First-principles data

The reaction HfCp(NMe2)3 → C11H22HfN3* + H* (by C-H scission; HfCp(NMe2)3 = (cyclopentadienyl)tris(dimethylamido)hafnium) at a full inhibitor layer of ethanol (bound by EtOH → C2H5O* + ½ H2; 5.7 per nm²), less one molecule per cell, on clean Ru(0001) surface (surface cell area 1.57 nm², p = 10 Pa) was studied in transition-state theory on rev-vdW-DF2//r²SCAN+rVV10 (remark: not checked against measurements; an unconfirmed saddle; assumes that the H is carried off; the inhibitors move aside, over an unknown barrier; with estimated vibrations), where its log10 of the site-normalized net reaction rate in s⁻¹ at 150 °C, with competing channels neglected equals -12.6, its log10 of the site-normalized net reaction rate in s⁻¹ at 250 °C, with competing channels neglected equals -11.5 and its log10 of the site-normalized net reaction rate in s⁻¹ at 350 °C, with competing channels neglected equals -10.7. one Sn atom on free-standing graphene with a four-atom hole (one C and its three neighbours) was studied in r²SCAN+rVV10 (remark: this method missed its lab check; a lower path may be missing), where its ΔETS for atom permeation, referenced to the gas-phase atom equals -0.72 eV, its transition-state energy of through-layer migration, bulk tin as reference equals 2.67 eV and its ETS for penetration vs. adatom on the pristine sheet equals -0.26 eV. A surface Co atom (bonded to 9 Co, and to C of the adsorbate; 0.1 Å above the adsorbate-free surface's top heavy atom; one of 2 alike) beside intact adsorbed aniline on clean Co(0001) surface (adsorbate coverage of 1.19 per nm²) was studied in r²SCAN+rVV10, where its d_min(Co–Co) equals 2.43 Å, its longest Co-Co bond distance equals 2.59 Å and its Co–C bond length to the adsorbate equals 2.04 Å. Within ωB97X-D3(BJ), gaseous RuI2(CO) (name: carbonyldiiodoruthenium) is found to have a zero-point energy correction of 0.264 eV, a harmonic wavenumber of the lowest-frequency vibration of 24 cm-1 and a highest harmonic vibrational frequency of 2158 cm-1. Within r²SCAN ΔSCF, an O atom (neighbours Zn at 1.88 Å (which has 3 O), Zn at 2.09 Å (4 O), In at 2.13 Å (5 O), In at 2.26 Å (6 O); 2.23 Å from the defect) at an O vacancy (charge +2; the missing O was bonded to 1 Ga and 2 Zn; nearest metals Zn at 1.9 Å, Zn at 2.1 Å, Ga at 2.6 Å, Ga at 3.1 Å and Zn at 3.2 Å) in amorphous In-Ga-Zn oxide (In:Ga:Zn = 1:1:2) (remark: not checked against measurements; a learned potential made the glass; without the cell's charged background, about 0.2 eV higher per unit of positive charge) is found to have a core-electron binding energy shift ΔCEBE of O 1s from the O mean in the defect-free film of 0.04 eV. Within CCSD(T)//ωB97X-D3(BJ), the bimolecular gas-phase exchange RhCl₃ + BH₃ → RhHCl₂ + BH₂Cl (remark: not checked against measurements; a ground state's spin is unsure; a large T1 diagnostic) is found to have a 298 K reaction enthalpy of -116.9 kJ/mol. The initial uptake of bis(cyclopentadienyl)dimethylhafnium with no inhibitor on Cu(111) (bare) versus SiOCH, represented by methylated amorphous SiO₂ with 2.8 Si–CH₃ and 1.4 OH per nm² (precursor partial pressure 10 Pa) was studied in transition-state theory on r²SCAN+rVV10 (no better than guessing on published processes) (remark: this method missed its lab check on sticking probabilities; first steps on ideal surfaces, not a film's selectivity; one patch of a glass that a learned potential made; the limits are for a further step that takes 1 s or no time; the slab may have a lower form; this approach missed its lab check on selectivity; uptake on Cu(111) may be too high), where its minimum log10 ratio of the uptake rate on Cu(111) to that on SiOCH at 150 °C equals -3.9, its minimum log10 ratio of the uptake rate on Cu(111) to that on SiOCH at 250 °C equals -4.3, its minimum log10 ratio of the uptake rate on Cu(111) to that on SiOCH at 350 °C equals -3.4, its upper bound of log_10(r_Cu(111)/r_SiOCH), r = uptake rate, at 150 °C equals 0.8, its upper bound of log_10(r_Cu(111)/r_SiOCH), r = uptake rate, at 250 °C equals 0.8 and its upper bound of log_10(r_Cu(111)/r_SiOCH), r = uptake rate, at 350 °C equals 0.9. Within LAK on r²SCAN geometries, an O atom (bonded to 2 Ga and 1 Zn; to 1 In, 2 Ga and 1 Zn without the defect; 3.84 Å from the defect) at an O vacancy (charge +2; the missing O was bonded to 2 In, 1 Ga and 1 Zn; nearest metals Zn at 2.0 Å, In at 2.3 Å, In at 2.4 Å, Ga at 2.5 Å and Ga at 2.7 Å) in non-crystalline In–Ga–Zn oxide with [In]:[Ga]:[Zn] = 4:2:3 (remark: such values missed their lab check; a learned potential made the glass; the sign means little, as η is near 1) is found to have an electric quadrupole coupling constant C_Q of the O-17 nucleus of -3.26 MHz. NaCl-type GaN with 12.5% Ca and 12.5% Hf substitution on the cation sublattice (relaxed lattice parameters and positions (zero stress), one Ga₃₆Ca₆Hf₆N₄₈ SQS, no configurational averaging) was studied in LDA (remark: not checked against measurements), where its cell length a equals 4.405 Å. Within B2GP-PLYP-D3(BJ)//ωB97X-D3(BJ), the gas-phase dissociation GaCl3(NCMe) → GaCl3 + MeCN (NCMe: acetonitrile) (remark: not checked against measurements) is found to have a D_0 of 0.97 eV. Within CCSD(T)//ωB97X-D3(BJ), dissociative electron attachment to gas-phase Mo(OH)₃ forming OH⁻ and Mo(OH)₂ (remark: not checked against measurements) is found to have a reaction threshold energy from thermochemistry at 0 K of 2.67 eV. oxygen vacancy (V_O) in amorphous indium gallium oxide with In:Ga = 3:1 (sample mean) was studied in HSE06 (remark: a learned potential made the glass; not checked against measurements; the RPA puts such levels lower in energy; some of its traps are shallow in r2SCAN, and may ionise in a larger cell), where its (+2/0) charge transition level below the conduction band minimum, between the most stable site of each charge state equals -0.51 eV. hexagonal wurtzite AlN with a cation-site Zn fraction of 4.17% and an anion-site O fraction of 4.17% (relaxed lattice parameters and positions (zero stress), one Al₄₆Zn₂N₄₆O₂ SQS, no configurational averaging) was studied in r²SCAN, where its ε11^S (static, ⊥ c) equals 7.86 and its static dielectric constant along c at fixed strain equals 9.22. Within PBE0-D3(BJ), gaseous Cu(iPrCp)2 is found to have a shortest Cu-C bond length (center to ligand) of 2.035 Å, a longest Cu–C distance from central atom to ligand of 3.056 Å, an IAO atomic charge at the Cu center of 1.05 e and a Q_Bader of the central Cu of 0.67 e. Within r²SCAN, Mo on the Zn site (Mo_Zn) in ZnO (most stable geometry for each charge state) (remark: not checked against measurements) is found to have a lowest diagonal component of the elastic dipole tensor in its principal axes, for charge state +3 and a Fermi level at the valence band edge (positive if it swells the crystal) of 12.8 eV, a second-largest principal value of the elastic dipole tensor Pij at q = +3 with the Fermi level at the valence band edge (positive sign for expansion) of 19.3 eV and a P_max(q = +3, EF = E_VBM), largest eigenvalue of the elastic dipole tensor (positive = expansion) of 19.7 eV. Gd-substituted wurtzite GaN (33.3% cation-site substitution) ((0001) film, -1% biaxial strain, one Ga₃₂Gd₁₆N₄₈ SQS) was studied in LDA (remark: not checked against measurements), where its ε11^S (static, ⊥ c) equals 12.18 and its static dielectric constant along c at fixed strain equals 14.59. Within r²SCAN+rVV10, the reaction B-O + NH3 → B-NH2 + H-O of one molecule with one B-O bond in amorphous Si₃₀B₈O₇₂ (borosilicate glass, 4 B : 15 Si) (one site chosen for a low-lying TS, bond length 1.36 Å, attacked B neighbors: 3 O, leaving O neighbors: 1 B + 1 Si, B–O–Si angle: 141°) (remark: barely checked against measurements; the glass is a bond-switching model; probably about 0.2 eV too low, to judge by coupled cluster on molecules) is found to have an energy of the transition state with respect to the separated reactants (free molecule and glass) of 0.29 eV and a reaction barrier measured from the molecule's most stable state beside the bond of 1.35 eV. Within r²SCAN+rVV10, one Sc atom on a free-standing 1H-WS₂ monolayer with a top-bottom S vacancy pair at the closest possible separation (adsorbed state, 79-atom supercell of the sheet) is found to have a highest occupied molecular orbital (HOMO) energy with respect to the vacuum on the atom's side of the sheet of -4.81 eV and a lowest unoccupied eigenvalue aligned to the electrostatic vacuum potential on the atom's side of -4.09 eV. gaseous CuCl(SMe2) (name: chloro(dimethyl sulfide)copper) was studied in ωB97M-V//ωB97X-D3(BJ) (remark: not checked against measurements; unsure, as CCSD(T) disagrees; the double hybrid and the other functionals disagree), where its vertical ionisation energy (VIE) equals 8.90 eV and its anion vertical detachment energy (after anion rearrangement) equals 3.44 eV. Within r²SCAN-D4//PBE0-D3(BJ), the gas-phase reaction AlH2(SiH3) → AlH(SiH3) + H (remark: not checked against measurements) is found to have a reaction enthalpy for bond cleavage at 298 K of 328.7 kJ/mol. A C atom (in C5HF6O2; bonded to 3 F and C; one of 2 alike) of reacted hexafluoroacetylacetone (enol) (split into C5HF6O2 (on In and Zn) and H (on O)) on bare amorphous InGaZnO4 (coverage 0.86 per nm²) was studied in PBEsol ΔSCF on r²SCAN+rVV10 geometries (remark: its lab check passed, but had no case like this; one small patch, and a learned potential made the glass; other products may be lower; less sure, as electrons probably drifted into a level that the hole pulls down), where its BE(C 1s) relative to E_vac of the surface prior to adsorption (single-line experimental calibration) equals 297.80 eV. An In atom (neighbours O at 2.04, 2.17, 2.25 and 2.40 Å; nearest metal Zn at 3.09 Å; 1.6 Å from the defect) with the most spin in its sphere at an O vacancy (charge +1; the missing O was bonded to 2 In and 1 Ga; nearest metals In at 1.6 Å, In at 2.3 Å, Ga at 2.8 Å, Zn at 3.3 Å and Ga at 3.4 Å) in non-crystalline In–Ga–Zn oxide with [In]:[Ga]:[Zn] = 1:3:2 was studied in LAK on r²SCAN geometries (remark: not checked against measurements; a learned potential made the glass; the isotropic part lacks core polarization; this form is never the stable one in HSE06), where its isotropic hyperfine parameter a for In-115 equals 4311 MHz, its ¹¹⁵In hyperfine interaction along the principal axis of weakest coupling equals 4212 MHz, its principal value of A(¹¹⁵In) with the second-largest magnitude equals 4216 MHz and its largest-magnitude principal value of the ¹¹⁵In hyperfine tensor equals 4506 MHz. An O atom (neighbours In at 2.12 Å (which has 5 O), In at 2.13 Å (5 O), In at 2.28 Å (5 O), In at 2.45 Å (5 O); 2.85 Å from the defect) at an O vacancy (charge +1; the missing O was bonded to 2 In, 1 Ga and 1 Zn; nearest metals In at 2.1 Å, Zn at 2.3 Å, In at 2.6 Å, In at 3.2 Å and Ga at 3.2 Å) in amorphous In-Ga-Zn oxide (In:Ga:Zn = 5:1:3) was studied in HSE06 on r²SCAN geometries (remark: a learned potential made the glass; it may ionize in a larger cell; this form is never the stable one in HSE06), where its s-projected atomic spin population (PAW sphere) equals 0.007 electrons and its p component of the local spin magnetization in the PAW sphere equals 0.030 electrons. gaseous SiH3OC(CF3)(CHC(CF3)(O)) (N₂ bath gas at 100 Pa, reactant at 10 Pa) was studied in unimolecular rate theory on CCSD(T)//PBE0-D3(BJ) (remark: the same calculation in ωB97M-V missed its lab check on main-group rates; faster routes may be missing), where its log10 of the upper-bound overall first-order rate of one-step unimolecular decomposition in s⁻¹ at 100 °C equals -8.1, its log10 of the upper-bound overall first-order rate of one-step unimolecular decomposition in s⁻¹ at 200 °C equals -3.1, its log10 of the upper-bound overall first-order rate of one-step unimolecular decomposition in s⁻¹ at 300 °C equals 0.2, its log10 of the upper-bound overall first-order rate of one-step unimolecular decomposition in s⁻¹ at 400 °C equals 2.5 and its T(k_tot,upper = 0.01 s⁻¹) for one-step unimolecular decomposition equals 230 °C. Mg-substituted wurtzite ZnO (66.7% cation-site substitution) (no applied stress, one quasirandom Mg₃₂Zn₁₆O₄₈ supercell, lowest-energy route found for polarity inversion of 48 f.u., path unconstrained) was studied in HSE06 on r²SCAN+rVV10 geometries (remark: not checked against measurements; the path passes a structure below both polar states; its saddle is one of uniform reversal), where its energy barrier to polarisation reversal, ΔEb equals 27.6 meV per formula unit. Within r²SCAN, Cl trapped at a vacancy of Al in AlRu (Pm-3m) (Cl coordinated by 8 Ru and 6 Al) is found to have a QTAIM atomic charge q(Cl) of -0.53 e and a volume of the Cl atom's Bader basin of 12.7 Å³. CsCl-type IrAl(110) with one adsorbed C atom per cell (101 Å² surface cell) was studied in PBEsol + Boltzmann transport (remark: the same calculation in r2SCAN missed its lab check on pure metals; a wider cell would probably scatter more), where its drift-momentum loss fraction 1 − p on electron scattering (specular = 0) equals 0.292, its surface-scattering contribution to the resistivity–thickness product per surface, thick-film limit, averaged over current directions equals 11.90 μΩ cm nm, its thickness-normalized surface resistivity contribution, Δρ·t per surface, thick film, [001] current direction equals 7.77 μΩ cm nm, its thickness-normalized surface resistivity contribution, Δρ·t per surface, thick film, [1-10] current direction equals 15.90 μΩ cm nm, its σd (diffuse scattering, per defect) equals 6.0 Å² and its Δ(ρt) relative to the clean surface, per defect per nm² equals 2.43 μΩ cm nm. polar orthorhombic (Pca21) ZrO₂ with La on 12.5% of the cation sites and Ta on 12.5% of the cation sites (zero external stress, one Zr₂₄La₄Ta₄O₆₄ SQS supercell, one domain, index 1 for the long axis and 3 for the polar axis, pointing along P relative to fluorite) was studied in r²SCAN+rVV10 (remark: not checked against measurements; the polar phase is strongly distorted; functionals disagree widely), where its piezoelectric stress constant e33 equals -2.43 C/m2. Within LC-ωPBE-D3(BJ)/SMD//B3LYP-D4, Si-Si scission by NH₂O⁻(aq) (Si model cluster: Si(SiH₃)(OH)₂-SiH₃) (microsolvated by 3 extra waters, 1 mol/L etchant, associative route) (remark: this method missed its lab check; the change with temperature is unreliable) is found to have a log10 of the Eyring rate constant per bond (s⁻¹) at 80 °C and 1 M etchant of 7.1. a single gas-phase pair of neutral Mg and Cl atoms (different orbitals for different spins, lowest state found) was studied in scalar-relativistic r²SCAN, where its number of spin-up minus spin-down electrons with the atoms 0.125 Å apart equals 1, its number of spin-up minus spin-down electrons with the atoms 0.15 Å apart equals 1, its number of spin-up minus spin-down electrons with the atoms 0.2 Å apart equals 1, its number of spin-up minus spin-down electrons with the atoms 0.25 Å apart equals 1, its number of spin-up minus spin-down electrons with the atoms 0.3 Å apart equals 3 and its number of spin-up minus spin-down electrons with the atoms 0.35 Å apart equals 3. Within scalar-relativistic LDA, an isolated pair of neutral Pd and Sn atoms (lowest electronic state found, relative to the separate atoms) (remark: not checked against measurements) is found to have a pair potential V(r) at r = 1.4 Å of 41.60 eV, a pair potential V(r) at r = 1.5 Å of 24.98 eV, a pair potential V(r) at r = 1.6 Å of 14.08 eV, a pair potential V(r) at r = 1.8 Å of 2.560 eV, a pair potential V(r) at r = 2 Å of -1.996 eV and a pair potential V(r) at r = 2.2 Å of -3.514 eV. a V_O+2H complex in a-GaZnO (Ga:Zn = 1:2) (averaged over sites) was studied in HSE06 (remark: a learned potential made the glass; not checked against measurements; the RPA puts such levels lower in energy), where its Ec − ε(2+/0) equals 0.05 eV and its EC − ε(+2/0) after any downhill hop in each charge state equals 0.10 eV.